DFT results

formula	symmetry	method	bulk modulus B [GPa]
Pb2CdSn2S5	R-3m	DFT-PBEsol	64